B3LYP-D4/C-PCM with no outer waters gives [Hg(C6H5N3)(OH)(H2O)2]⁺ dissolved in water (distorted seesaw, singlet, ligand bound by 1 ring N, protonated at ring N; ligand, in any protonation state: benzotriazole) an oxygen–hydrogen bond length for the most positive hydrogen of 0.970 Å, a vibrational zero-point energy of 439.9 kJ/mol and a CN(Hg) of 4.
B3LYP-D4/C-PCM with no outer waters gives [Cu(C5HF6O2)(H2O)2](aq) (distorted tetrahedral, singlet, ligand bound by 2 carbonyl O; ligand, in any protonation state: hexafluoroacetylacetonate) an oxygen–hydrogen bond length for the most positive hydrogen of 0.971 Å, a vibrational zero-point energy of 294.4 kJ/mol and a CN(Cu) of 4.
B3LYP-D4/C-PCM with no outer waters gives [In(C6H6O7)(H2O)4]⁺ dissolved in water (pentagonal bipyramidal, singlet, ligand bound by 1 alcohol OH and 2 carboxyl O, protonated at carboxyl O and coordinated alcohol O; ligand, in any protonation state: citrate) an oxygen–hydrogen bond length for the most positive hydrogen of 0.973 Å, a vibrational zero-point energy of 602.9 kJ/mol and a CN(In) of 7.
B3LYP-D4/C-PCM with no outer waters gives TeO(C6H4O2)(OH)3⁻ (aq) (octahedral, singlet, ligand bound by 2 phenolic O; ligand, in any protonation state: catecholate) an oxygen–hydrogen bond length for the most positive hydrogen of 0.974 Å, a vibrational zero-point energy of 341.6 kJ/mol and a CN(Te) of 6.
B3LYP-D4/C-PCM with no outer waters gives aqueous [Co(C4H3O6)(H2O)3]⁻ (octahedral, quartet, ligand bound by 1 alcohol O, 1 alcohol OH and 1 carboxyl O, protonated at coordinated alcohol O; ligand, in any protonation state: L-tartrate) an oxygen–hydrogen bond length for the most positive hydrogen of 0.971 Å, a vibrational zero-point energy of 402.7 kJ/mol and a CN(Co) of 6.
B3LYP-D4/C-PCM with no outer waters predicts that aqueous [Cu(C3H5NO2S)(H2O)3] (square pyramidal, doublet, ligand bound by 1 amine N and 1 thiol S; ligand, in any protonation state: L-cysteinate) has an oxygen–hydrogen bond length for the most positive hydrogen of 0.972 Å, a vibrational zero-point energy of 427.2 kJ/mol and a CN(Cu) of 5.
B3LYP-D4/C-PCM with no outer waters gives [MoO2(C4H5O6)(OH)(H2O)](aq) (distorted octahedral, singlet, ligand bound by 1 alcohol OH and 1 carboxyl O, protonated at alcohol O, carboxyl O and coordinated alcohol O; ligand, in any protonation state: L-tartrate) an oxygen–hydrogen bond length for the most positive hydrogen of 0.971 Å, a vibrational zero-point energy of 391.2 kJ/mol and a CN(Mo) of 6.
B3LYP-D4/C-PCM with no outer waters predicts that [CeF2(OH)(H2O)2](aq) (distorted trigonal bipyramidal, doublet) has an oxygen–hydrogen bond length for the most positive hydrogen of 0.970 Å, a vibrational zero-point energy of 153.8 kJ/mol and a CN(Ce) of 5.